crystal	symmetry	system	theory	remark	ionization potential [eV]
ordered AlP0.25As0.25Sb0.5(11-20)	P3m1, trigonal	6.2 Å slab	r²SCAN	-	5.37
Tl4ZrTe4	C2/m	(110) surface, 8.1 Å film	HISS+SOC	-	4.96
Hf4ZrS4Se6	Cm	sheet, 2 layers	HISS	-	6.70
HfSnSSe3	Pm, monoclinic	2D sheet, number of layers: 1	HSE06+D3(BJ)	-	6.55
Ag2S3(100)	Fdd2, orthorhombic	6.0 Å slab	DFT-LDA	-	5.73
caesium hexafluoroplatinate(IV)	P-3m1, trigonal	(11-20) slab, 12.4 Å slab	HSE03	-	7.33
SrAsH(110)	P2_1/m, monoclinic	15.8 Å slab	r²SCAN	-	3.74
SrLaGaO4	I4mm	(100) surface, 5.8 Å film	GGA-PBEsol	-	4.31
Ca2CdAsSb(100)	Cmc2_1, orthorhombic	6.6 Å slab	HSE	-	4.35
perite (PbBiO2Cl)	-	(110) slab, 20.4 Å slab	HSE	-	5.98
BaCoTe2O8	C2/m	(100) surface, 8.4 Å film	r²SCAN	-	6.10
rubidium hexabromotellurate(IV)	I4/m, tetragonal	(101) slab, 6.2 Å slab	GGA-PBEsol	-	6.17
Pb3SeTe2(010)	Pmmn, orthorhombic	6.4 Å slab	rSCAN	-	4.65
Na2HgSnSe4	I-4	(100) surface, 16.8 Å film	r²SCAN	-	5.91
InAl2NAs2	P3m1	(11-20) surface, 9.6 Å film	DFT-LDA	-	5.41
magnesium carbodiimide(11-20)	P6_3/mmc, hexagonal	8.1 Å slab	WC	-	5.04
K2CaSn2S4	C2/m	(100) surface, 13.0 Å film	r2SCAN+D3(BJ)	-	4.28
GdCuO2	-	film with its surfaces parallel to the (11-20) planes, film thickness ~7 Å, plane indexed on the ordered lattice, La replacing the outermost Gd atoms	HISS	-	4.40
Ga4NP2As(11-20)	P3m1, trigonal	5.6 Å slab	DFT-LDA	-	5.52
BiInS3(001)	Pnma, orthorhombic	13.0 Å slab	r²SCAN	-	6.17
AcBr2I(010)	Cmcm, orthorhombic	12.2 Å slab	HSE	-	7.20
ordered LiNbSe1.5S0.5(11-20)	P3m1, trigonal	8.6 Å slab	HSE	-	4.67
chalcopyrite CuBSe2(110)	-	9.3 Å slab	r²SCAN	-	5.26
Na2AgCl3(001)	I4/mmm, tetragonal	8.3 Å slab	AM05	-	4.68
HfSSe	P21/m	sheet, 1 layer	MS2	-	6.02
PbSnSSe	P21/m	(010) surface, 6.3 Å film	r²SCAN	-	4.51
ReTe2	-	neutral Te vacancy (site 2 of 4) in a sheet, 36-atom cell	r²SCAN	doubtful	4.57
HgGa4P4Se(11-20)	R3m, rhombohedral	7.8 Å slab	GGA-PBEsol	-	5.42
NaCdAs(001)	Pnma, orthorhombic	16.0 Å slab	r²SCAN	-	3.33
Li2HfCl6	R-3	sheet, 3 layers	r2SCAN+D3(BJ)	-	8.44
Rb2PdH4	I4/mmm	(100) surface, 12.0 Å film	GGA-PBEsol	-	4.63
CaV3O8(110)	C2/m, monoclinic	9.3 Å slab	r²SCAN	-	5.65